According to r²SCAN, NaCd₂ (space group Fd-3m, cubic) has a net spin moment of 0.00 μ_B/atom. At the r²SCAN level, Au₆IBr₃ (space group Cmcm, orthorhombic) shows a net spin moment of 0.00 μ_B/atom. At the r²SCAN+D4 level, AsN₃S₁₂Cl₄ (space group Cm, monoclinic) shows a net spin moment of 0.00 μ_B/atom. At the r²SCANh level, Mg2HfTiO6 (space group R3) shows a net spin moment of 0.00 μ_B/atom. At the PBE level, half-Heusler TiPdSb shows a net spin moment of 0.27 μ_B/atom. According to PBE, ScNiAl2 (space group Pnma) has a net spin moment of 0.00 μ_B/atom. According to PBE, Nb2S2F (space group I4/mmm) has a net spin moment of 0.00 μ_B/atom. At the PBE level, Ti₅SnBS₃ (space group P6₃mc, hexagonal) shows a net spin moment of 0.00 μ_B/atom.